Calculated properties

ωB97M-V/SMD//B3LYP-D4 gives the scission of the Si-N bond of Si(NHSiH₃)F₂-NHSiH₃ (a Si3N4 model cluster) by OH⁻ in aqueous solution (3 further explicit waters, etchant at 1 mol/L, associative path) (remark: this method missed its lab check; ωB97M-V's Si-N barriers are far below those from measured etch rates) a Gibbs energy barrier at 25 °C (largest rise from the reactants or any minimum reached first) of 55.0 kJ/mol and a log10 of the Eyring rate per bond in s⁻¹ (25 °C, 1 mol/L of etchant) of 3.2. GGA-PBEsol gives chemical (antisite) disorder in Al₄Ca in I4/mmm, no. 139 (long-range order parameter 0.00, where 1 is ordered and 0 random) (remark: the lattice partly rebuilt itself on relaxing; a cell changed shape, which a film might not allow) a density of 2.40 g/cm³ and a volume change from the perfect crystal with as many sites (uncertain by 0.5 points or more) of -1.2 %. HSE06//r2SCAN+rVV10 gives initially bare monoclinic HfO2(-111), after replacing 0.8 O per nm² by 2 Cl each (1.31 nm² cell) a highest occupied level of the slab (relative to vacuum) of -7.83 eV and a lowest unoccupied level of the slab (relative to vacuum) of -2.27 eV. r²SCAN predicts that substitutional F on the O site in amorphous In-Zn-O (In:Zn = 5:1) (at an O site originally bonded to In at 2.10 Å, In at 2.11 Å, In at 2.15 Å, Fermi level at the conduction band minimum, against ½F2 and ½O2) (remark: a learned potential made the glass; not checked against measurements; one site in one model; may include the glass's own relaxation) has a formation energy (charge +1) of -1.77 eV. PBEsol on r2SCAN geometries gives Niᵢ diffusion in WSi₂ (tungsten disilicide) in I4/mmm, no. 139 (remark: not checked against measurements; a lower path may be missing) a migration barrier (within the (001) plane) of 3.91 eV and a upper bound on the migration barrier (in all three dimensions) of 4.05 eV. PBE0-D3(BJ)//ωB97X-D3(BJ) predicts that gas-phase NCO⁺ formation via e⁻ + WF₅(NCO) → WF₅ + NCO⁺ + 2e⁻ (remark: not checked against measurements) has a thermochemical threshold energy at 0 K of 15.50 eV. LAK on r2SCAN geometries gives an H atom (neighbours Ga at 1.57 Å (which has 4 O); nearest O at 2.39 and 2.56 Å) at interstitial H (charge -1; as H on metal; nearest metals Ga at 1.6 Å, In at 2.5 Å, In at 2.8 Å, In at 3.1 Å and Ga at 3.2 Å) in non-crystalline InGaZnO₄ (remark: such values missed their lab check, which had only other elements; a learned potential made the glass; usually not the lowest form at this charge) a quadrupole coupling C_Q of ²H of 0.074 MHz and a field-gradient asymmetry η of 0.01. rev-vdW-DF2 predicts that Si in place of one N atom 2.4 Å below the N-terminated ε-TaN(10-11) surface has a height of Si above the clean surface's top atoms of -2.21 Å, a displacement of Si from the lattice site of 0.25 Å, a distance from Si to the nearest Ta of 2.29 Å, a distance from Si to the nearest N of 2.58 Å, a Bader charge of Si of -0.23 e and a largest displacement of a host atom of 0.42 Å.